Simulation summary

| Crystal | System | Theory | Remark | Result |
|---|---|---|---|---|
| a rearranged form of fluorinated α-Al2O3(1-102), with terminal F and bridging F, after replacing 3.3 O per nm² by 2 F each | 1.22 nm² cell | r2SCAN+rVV10 | a rebuilt layer, which a real surface needn't reach; from a provisional projection | mean ICOHP per F–Al bond, added F with 2 Al neighbours -5.21 eV; ICOBI bond index of the F–Al bonds, averaged over added F with Al coordination number 2 0.37 |
| AlN(0001), with three F for every four top Al atoms, after replacing 1.0 N per nm² by 3 F each | 1.00 nm² cell | r2SCAN+rVV10 | a rebuilt layer, which a real surface needn't reach; from a provisional projection; the polar slab has an unscreened field | mean ICOHP per F–Al bond, added F with 1 Al neighbours -7.50 eV; ICOBI bond index of the F–Al bonds, averaged over added F with Al coordination number 1 0.60 |